We ran PW6B95-D3(BJ)//ωB97X-D3(BJ) on the product complex of the gas-phase protolysis Rh(Me-amd)(CO)2 + CH3SH → Rh(CH3S)(CO)2 + HMe-amd (singlet; HMe-amd: N,N'-dimethylacetamidine, Me-amd: N,N'-dimethylacetamidinate) (remark: not checked against measurements) and found that its enthalpy at 298 K relative to the separated reactants is -96.1 kJ/mol.
When the band of the umbrella of CH3 bonded to C (mixed with the wag of CH2 bonded to C and N; 8 modes per cell) at the reacting site after the step O-H* + Hf(NEt2)4 → O-Hf(NEt2)3* + HNEt2 on α-cristobalite SiO2(101) surface with 4.9 single silanol groups per nm² (cell area 1.6 nm²) is calculated with rev-vdW-DF2 (remark: not checked against measurements; the product may have lower forms), the infrared intensity (per cell, field normal to the surface) is 16 km/mol.
We ran DFT-HSE06 on a complex of Sn at the Zn position and Ag at the Zn position in wurtzite zinc oxide in P6_3mc, hexagonal (charge +2, spin 1/2, about C1 symmetry, nucleus: Zn with 4 O at 1.94 to 2.00 Å, 3.05 Å from the atom with the most spin) (remark: the isotropic part lacks core polarization) and found that its principal ⁶⁷Zn hyperfine value (smallest in size) is -7.71 MHz, its principal ⁶⁷Zn hyperfine value (middle in size) is -8.47 MHz and its principal ⁶⁷Zn hyperfine value (largest in size) is -12.1 MHz.
When interstitial hydrogen near the interface between Al2O3 and Ge(001) (0.9 Å into the amorphous Al2O3 from interface 1, the upper (001) face of Ge against Al2O3, bonded to 1 O at charge +1, bonded to 1 O at charge -1) is calculated with DFT-HSE06 (remark: one site in one model; one charge is only metastable; includes a wider rearrangement of the stack; the H stays a proton, with its electrons on the stack's own atoms; this method missed its lab check), the vertical level above valence band of Ge (charge 0 to -1) is 0.38 eV, the relaxation energy after the vertical transition (charge 0 to -1) is 0.46 eV and the mass-weighted displacement ΔQ between the charge states (0/-1) is 4.5 amu^½ Å.
We ran DFT-r2SCAN on one F atom replacing one O atom in amorphous Ga-Zn oxide (Ga:Zn atomic ratio 1:1) (mean over sites, Fermi level at the conduction band minimum, against ½F2 and ½O2) (remark: a learned potential made the glass; not checked against measurements) and found that its formation energy (charge +1) is -0.33 eV.
When an In atom (bonded to 5 O and 1 H; to 6 O without the defect; 1.88 Å from the defect) at an O vacancy with two H 3.6 and 3.9 Å away (charge +2; as one H on metal and a hydroxyl; the missing O was bonded to 1 In and 3 Zn; the metals nearest to the vacant site are Zn at 1.7 Å, Zn at 2.2 Å, Zn at 2.2 Å, In at 2.5 Å and Zn at 3.0 Å) in amorphous multicomponent oxide with In, Ga and Zn cations in a mole ratio of 2:1:3 is calculated with LAK on r²SCAN geometries (remark: such values missed their lab check, which had only other elements; a learned potential made the glass), the quadrupole coupling C_Q of ¹¹⁵In is -75 MHz.
We ran LDA on r²SCAN+rVV10 geometries on the (100) 180° domain wall in orthorhombic Pca21 HfO2 (tetragonal-like pattern retained with a half-cell shift of the polar layers, biaxial strain of -1% normal to the polar axis) (remark: not checked against measurements; the functionals may have ended in unlike forms of the wall) and found that its wall energy is 560.6 mJ/m².
We ran RPBE at r²SCAN's lattice on N on As's site next to a vacancy of Ga in zinc-blende GaAs in F-43m (charge -3, C3v symmetry, local vibrational mode: the 2nd highest of 2) and found that its harmonic wavenumber (64-site cell, one k-point) is 303 cm-1.
When the TS1 structure on the aqueous-phase pathway for Ta–O scission of TaO(OH)2-OTaO(OH)2 (a molecular model of Ta2O5) by the HF2⁻ anion (6 further explicit waters, etchant at 1 mol/L, a path on which the metal first binds the new group; at this point: Ta-F forms) is calculated with B3LYP-D4/C-PCM, the Ta-O distance (bond to the leaving group) is 1.957 Å, the magnitude of the imaginary frequency is 102 cm-1, the Ta-F distance (forming bond) is 3.025 Å and the angle between the forming bond and the bond to the leaving group is 76 degrees.
We ran harmonic transition-state theory on RPBE//rev-vdW-DF2 on the reaction cyclo[C(CH)CCCCH(O)]* → CHC(C)CH(O)CC* on Ir(100) and found that its log10 of the forward rate constant in s⁻¹ (200 °C) is 5.2, its log10 of the forward rate constant in s⁻¹ (300 °C) is 6.7, its log10 of the forward rate constant in s⁻¹ (400 °C) is 7.7 and its log10 of the backward rate constant in s⁻¹ (300 °C) is 3.9.
When interstitial Br in tantalum nitride in P-6m2, hexagonal (Br pushes one N aside and takes its lattice position, Br2 atmosphere at 1 bar, barring compound formation) is calculated with r²SCAN+rVV10 on rescaled r²SCAN geometries (remark: not checked against measurements; the small cell strains the interstitial, raising its energy), the log10 of the solubility in Br atoms per host atom (100 °C) is -163.4, the log10 of the solubility in Br atoms per host atom (400 °C) is -92.8 and the log10 of the solubility in Br atoms per host atom (800 °C) is -60.0.
We ran rev-vdW-DF2//r²SCAN+rVV10 on the ligand transfer F* + SOCl2 → Cl* + SOFCl, which hands Cl to a top Sc atom (originally bonded to 5 F) on ScF3(100) at its fivefold site (1.62 nm² cell) (remark: not checked against measurements) and found that its adsorption energy before reaction (negative if bound) is -0.97 eV, its reaction energy (from the separated reactants to the separated products) is 0.15 eV, its reaction energy (from the separated reactants to the adsorbed products, before desorption) is -0.46 eV and its desorption energy of the gaseous product is 0.61 eV.